Computed values

At the r2SCAN level, a Zn atom (bonded to 4 O; 3.45 Å from the defect) at an O vacancy (charge 0; the missing O was bonded to 2 Ga and 1 Zn; nearest metals Ga at 1.3 Å, Zn at 1.8 Å, Ga at 2.4 Å, Ga at 2.9 Å and Zn at 3.5 Å) in amorphous oxide of Ga and Zn in the atomic ratio 5:1 (remark: not checked against measurements; a learned potential made the glass; with the core hole its sign may differ) shows an initial-state Zn 1s binding-energy shift (relative to its element's mean in the defect-free film) of -0.17 eV and an initial-state Zn 1s binding-energy shift (relative to the same atom without the defect) of 0.30 eV. According to r2SCAN, a Zn atom (bonded to 3 O; to 4 O without the defect; 2.36 Å from the defect) at an O vacancy (charge 0; the missing O was bonded to 3 Ga and 1 Zn; nearest metals Ga at 1.6 Å, Ga at 1.7 Å, Ga at 2.1 Å, Zn at 2.4 Å and Ga at 3.1 Å) in amorphous Ga-Zn oxide (Ga:Zn = 1:2) (remark: not checked against measurements; a learned potential made the glass; with the core hole its sign may differ) has an initial-state Zn 1s binding-energy shift (relative to its element's mean in the defect-free film) of 1.00 eV and an initial-state Zn 1s binding-energy shift (relative to the same atom without the defect) of 0.45 eV. At the r2SCAN level, a Zn atom (bonded to 4 O; 3.78 Å from the defect) at interstitial H (charge -1; as a hydroxyl; nearest metals Zn at 2.5 Å, Zn at 2.6 Å, Zn at 2.6 Å, In at 2.7 Å and In at 2.7 Å) in amorphous oxide of In and Zn in the atomic ratio 1:2 (remark: not checked against measurements; a learned potential made the glass; it may ionize in a larger cell; metals trap two of the electrons, and in HSE06 such forms are almost never as stable as charge +1; includes a lasting rearrangement of the glass; without the cell's charged background, about 0.2 eV higher per unit of positive charge; with the core hole its sign may differ) shows an initial-state Zn 1s binding-energy shift (relative to its element's mean in the defect-free film) of 0.15 eV and an initial-state Zn 1s binding-energy shift (relative to the same atom without the defect) of 0.10 eV. At the r2SCAN level, a Zn atom (bonded to 4 O; 3.98 Å from the defect) at interstitial H (charge -1; as a hydroxyl; nearest metals Zn at 2.4 Å, Zn at 2.4 Å, Zn at 2.4 Å, Ga at 2.6 Å and In at 2.7 Å) in non-crystalline In–Ga–Zn oxide with [In]:[Ga]:[Zn] = 5:1:6 (remark: not checked against measurements; a learned potential made the glass; it may ionize in a larger cell; metals trap two of the electrons, and in HSE06 such forms are almost never as stable as charge +1; includes a lasting rearrangement of the glass; without the cell's charged background, about 0.2 eV higher per unit of positive charge; with the core hole its sign may differ) shows an initial-state Zn 1s binding-energy shift (relative to its element's mean in the defect-free film) of 0.10 eV and an initial-state Zn 1s binding-energy shift (relative to the same atom without the defect) of -0.04 eV. According to r2SCAN, a Zn atom (bonded to 4 O; 3.71 Å from the defect) at an O vacancy (charge +2; the missing O was bonded to 1 In and 3 Zn; nearest metals Zn at 2.4 Å, In at 2.4 Å, Zn at 2.5 Å, Zn at 2.7 Å and Zn at 2.9 Å) in amorphous oxide of In and Zn in the atomic ratio 1:3 (remark: not checked against measurements; a learned potential made the glass; without the cell's charged background, about 0.2 eV higher per unit of positive charge; with the core hole its sign may differ) has an initial-state Zn 1s binding-energy shift (relative to its element's mean in the defect-free film) of -0.20 eV and an initial-state Zn 1s binding-energy shift (relative to the same atom without the defect) of 0.12 eV. According to r2SCAN, a Zn atom (bonded to 3 O; to 4 O without the defect; 3.72 Å from the defect) at an O vacancy holding one H (charge -1; as H on metal; the missing O was bonded to 2 Ga and 2 Zn; nearest metals Ga at 1.8 Å, Zn at 2.1 Å, Zn at 2.1 Å, Ga at 2.4 Å and Ga at 3.3 Å) in amorphous oxide of Ga and Zn in the atomic ratio 2:1 (remark: not checked against measurements; a learned potential made the glass; metals trap two of the electrons; includes a lasting rearrangement of the glass; without the cell's charged background, about 0.2 eV higher per unit of positive charge; with the core hole its sign may differ) has an initial-state Zn 1s binding-energy shift (relative to its element's mean in the defect-free film) of 0.21 eV and an initial-state Zn 1s binding-energy shift (relative to the same atom without the defect) of 0.31 eV. According to r2SCAN, a Zn atom (bonded to 4 O; 2.87 Å from the defect) at interstitial H (charge -1; as H on metal; nearest metals Zn at 1.6 Å, Zn at 1.6 Å, Zn at 2.6 Å, Zn at 2.7 Å and Zn at 2.9 Å) in amorphous oxide of In and Zn in the atomic ratio 1:5 (remark: not checked against measurements; a learned potential made the glass; the structure isn't a minimum in HSE06; usually not the lowest form at this charge; includes a lasting rearrangement of the glass; without the cell's charged background, about 0.2 eV higher per unit of positive charge; with the core hole its sign may differ) has an initial-state Zn 1s binding-energy shift (relative to its element's mean in the defect-free film) of -0.09 eV and an initial-state Zn 1s binding-energy shift (relative to the same atom without the defect) of -0.01 eV. At the r2SCAN level, a Zn atom (bonded to 4 O; 2.60 Å from the defect) at two interstitial H from a split H2 (charge 0; as one H on metal and a hydroxyl; the metals nearest to either H are Zn at 1.6 Å, Zn at 1.7 Å, In at 2.6 Å, Zn at 2.6 Å and In at 2.6 Å) in amorphous In-Zn oxide (In:Zn = 2:1) (remark: not checked against measurements; a learned potential made the glass; with the core hole its sign may differ) shows an initial-state Zn 1s binding-energy shift (relative to its element's mean in the defect-free film) of -0.05 eV and an initial-state Zn 1s binding-energy shift (relative to the same atom without the defect) of -0.08 eV. According to r2SCAN, a Zn atom (bonded to 4 O; 3.62 Å from the defect) at interstitial H (charge +1; as a hydroxyl; nearest metals Zn at 2.6 Å, Ga at 2.8 Å, In at 2.8 Å, In at 2.8 Å and Ga at 2.9 Å) in non-crystalline In–Ga–Zn oxide with [In]:[Ga]:[Zn] = 2:1:3 (remark: not checked against measurements; a learned potential made the glass; includes a lasting rearrangement of the glass; without the cell's charged background, about 0.2 eV higher per unit of positive charge; with the core hole its sign may differ) has an initial-state Zn 1s binding-energy shift (relative to its element's mean in the defect-free film) of 0.10 eV and an initial-state Zn 1s binding-energy shift (relative to the same atom without the defect) of 0.06 eV. At the r2SCAN level, a Zn atom (bonded to 5 O; to 4 O without the defect; 3.71 Å from the defect) at an O vacancy with one H 2.3 Å away (charge -1; as H on metal; the missing O was bonded to 1 In and 2 Ga; the metals nearest to the vacant site are Ga at 1.5 Å, Zn at 1.6 Å, Zn at 2.3 Å, Ga at 2.5 Å and Ga at 3.0 Å) in amorphous InGaZnO4 (remark: not checked against measurements; a learned potential made the glass; metals trap two of the electrons, and in HSE06 such forms are almost never as stable as charge +1; without the cell's charged background, about 0.2 eV higher per unit of positive charge; with the core hole its sign may differ) shows an initial-state Zn 1s binding-energy shift (relative to its element's mean in the defect-free film) of -0.05 eV and an initial-state Zn 1s binding-energy shift (relative to the same atom without the defect) of -0.09 eV. At the r2SCAN level, a Zn atom (bonded to 3 O; to 4 O without the defect; 1.99 Å from the defect) at an O vacancy (charge 0; the missing O was bonded to 1 In and 3 Zn; nearest metals In at 1.9 Å, Zn at 2.0 Å, Zn at 2.3 Å, Zn at 2.4 Å and In at 2.9 Å) in amorphous oxide of In and Zn in the atomic ratio 1:1 (remark: not checked against measurements; a learned potential made the glass; it may ionize in a larger cell; with the core hole its sign may differ) shows an initial-state Zn 1s binding-energy shift (relative to its element's mean in the defect-free film) of 0.56 eV and an initial-state Zn 1s binding-energy shift (relative to the same atom without the defect) of 0.68 eV. At the r2SCAN level, a Zn atom (bonded to 4 O; 3.03 Å from the defect) at an O vacancy holding one H (charge +1; as H on metal; the missing O was bonded to 4 Zn; nearest metals Zn at 1.8 Å, Zn at 1.9 Å, Zn at 2.6 Å, Zn at 2.7 Å and Zn at 3.1 Å) in amorphous oxide of Ga and Zn in the atomic ratio 1:5 (remark: not checked against measurements; a learned potential made the glass; without the cell's charged background, about 0.2 eV higher per unit of positive charge; with the core hole its sign may differ) shows an initial-state Zn 1s binding-energy shift (relative to its element's mean in the defect-free film) of 0.47 eV and an initial-state Zn 1s binding-energy shift (relative to the same atom without the defect) of -0.09 eV. According to r2SCAN, a Zn atom (bonded to 3 O and 1 H; to 4 O without the defect; 1.72 Å from the defect) at an O vacancy holding one H (charge +1; as H on metal; the missing O was bonded to 1 Ga and 3 Zn; nearest metals Zn at 1.8 Å, Zn at 1.8 Å, Zn at 2.2 Å, Ga at 2.7 Å and Zn at 3.3 Å) in non-crystalline In–Ga–Zn oxide with [In]:[Ga]:[Zn] = 1:1:2 (remark: not checked against measurements; a learned potential made the glass; without the cell's charged background, about 0.2 eV higher per unit of positive charge; with the core hole its sign may differ) has an initial-state Zn 1s binding-energy shift (relative to its element's mean in the defect-free film) of 0.41 eV and an initial-state Zn 1s binding-energy shift (relative to the same atom without the defect) of 0.56 eV. According to r2SCAN, a Zn atom (bonded to 4 O; 2.91 Å from the defect) at an O vacancy with one H 2.2 Å away (charge -1; as H on metal; the missing O was bonded to 2 In and 1 Zn; the metals nearest to the vacant site are Zn at 1.7 Å, In at 2.0 Å, In at 2.4 Å, Zn at 2.9 Å and Ga at 3.5 Å) in non-crystalline In–Ga–Zn oxide with [In]:[Ga]:[Zn] = 2:1:2 (remark: not checked against measurements; a learned potential made the glass; metals trap two of the electrons, and in HSE06 such forms are almost never as stable as charge +1; without the cell's charged background, about 0.2 eV higher per unit of positive charge; with the core hole its sign may differ) has an initial-state Zn 1s binding-energy shift (relative to its element's mean in the defect-free film) of 0.27 eV and an initial-state Zn 1s binding-energy shift (relative to the same atom without the defect) of 0.28 eV. At the r2SCAN level, a Zn atom (bonded to 4 O; 3.65 Å from the defect) at an O vacancy with one H 3.1 Å away (charge -1; as H on metal; the missing O was bonded to 3 Ga; the metals nearest to the vacant site are Ga at 1.6 Å, Ga at 2.3 Å, Ga at 2.6 Å, Ga at 3.0 Å and Zn at 3.2 Å) in non-crystalline In–Ga–Zn oxide with [In]:[Ga]:[Zn] = 1:4:1 (remark: not checked against measurements; a learned potential made the glass; it may ionize in a larger cell; metals trap two of the electrons, and in HSE06 such forms are almost never as stable as charge +1; includes a lasting rearrangement of the glass; without the cell's charged background, about 0.2 eV higher per unit of positive charge; with the core hole its sign may differ) shows an initial-state Zn 1s binding-energy shift (relative to its element's mean in the defect-free film) of 0.12 eV and an initial-state Zn 1s binding-energy shift (relative to the same atom without the defect) of -0.06 eV. At the r2SCAN level, a Zn atom (bonded to 4 O; 3.11 Å from the defect) at interstitial H (charge -1; as H on metal; nearest metals Ga at 1.6 Å, Zn at 2.2 Å, Ga at 2.5 Å, Zn at 2.9 Å and Zn at 3.0 Å) in amorphous oxide of Ga and Zn in the atomic ratio 1:1 (remark: not checked against measurements; a learned potential made the glass; usually not the lowest form at this charge; without the cell's charged background, about 0.2 eV higher per unit of positive charge; with the core hole its sign may differ) shows an initial-state Zn 1s binding-energy shift (relative to its element's mean in the defect-free film) of 0.14 eV and an initial-state Zn 1s binding-energy shift (relative to the same atom without the defect) of 0.25 eV.